CdZn3Se4 in R3m; DFT-PBE; reciprocal of the direction-averaged inverse hole effective mass: 0.239 mₑ
theta-Al$_{2}$O$_{3}$, (001) in-plane biaxial strain of -1.5%; DFT (LDA); reciprocal of the direction-averaged inverse hole effective mass: 3.485 mₑ; strain energy: 4.595 meV per atom; average in-plane stress (σ$_{xx}$ + σ$_{yy}$)/2 (tensile > 0): -5.157 GPa
Al3P2As in P3m1; revPBE+D3(BJ); reciprocal of the direction-averaged inverse hole effective mass: 0.327 mₑ
GaS, two-dimensional crystal; DFT-PBEsol (remark: doubtful); reciprocal of the direction-averaged inverse hole effective mass: 3.187 mₑ
ordered Sn$_{0.2}$Si$_{0.8}$C in P3m1, #156, (0001) in-plane biaxial strain of -0.75%; vdW-DF-C09; reciprocal of the direction-averaged inverse hole effective mass: 0.573 mₑ
Sr2ZnN2 in I4/mmm, -2% biaxial strain in the (100) plane; GLLB-SC (remark: doubtful); reciprocal of the direction-averaged inverse hole effective mass: 0.971 mₑ
HfPtSe$_{2}$Te$_{2}$, two-dimensional crystal, isotropic in-plane strain of +1.5%; DFT (LDA) (remark: doubtful: the gap is so narrow that the bands may be inverted); reciprocal of the direction-averaged inverse hole effective mass: 0.539 mₑ
KAg$_{2}$PS$_{4}$ in I-42m, #121; DFT-PBEsol; reciprocal of the direction-averaged inverse hole effective mass: 0.558 mₑ
Pb$_{2}$SnS$_{4}$ in Ama2, #40; DFT-PBEsol; reciprocal of the direction-averaged inverse hole effective mass: 0.918 mₑ
GaB$_{3}$N$_{3}$P in Pmm2, #25, under 2 GPa; rev-vdW-DF2; reciprocal of the direction-averaged inverse hole effective mass: 0.613 mₑ
Ba$_{2}$LaNbO$_{6}$ in C2/m, #12, (100) in-plane biaxial strain of -2%; PW91 (remark: doubtful); reciprocal of the direction-averaged inverse hole effective mass: 3.158 mₑ
Mg$_{7}$SeTe$_{6}$ in R-3m, #166, (0001) in-plane biaxial strain of -1.2%; DFT-PBE; reciprocal of the direction-averaged inverse hole effective mass: 0.357 mₑ; strain energy: 2.416 meV per atom; average in-plane stress (σ$_{xx}$ + σ$_{yy}$)/2 (tensile > 0): -1.259 GPa
ordered Si$_{0.5}$Ge$_{2.5}$N$_{4}$ in Pm, #6, (001) in-plane biaxial strain of +0.75%; DFT (LDA); reciprocal of the direction-averaged inverse hole effective mass: 1.271 mₑ
ordered Cd$_{0.5}$Zn$_{0.5}$Sn$_{0.5}$Ge$_{0.5}$O$_{3}$ in R3, #146, +3.6% shear deformation between [0001] and [1-100]; DFT-PBE (remark: doubtful); reciprocal of the direction-averaged inverse hole effective mass: 2.418 mₑ
Zn$_{2}$SnTe$_{3}$ in P3m1, #156; DFT-r2SCAN; reciprocal of the direction-averaged inverse hole effective mass: 0.363 mₑ
ordered Si$_{0.5}$Ge$_{0.5}$ in P3m1, #156; GFN1-xTB (tight binding); reciprocal of the direction-averaged inverse hole effective mass: 0.150 mₑ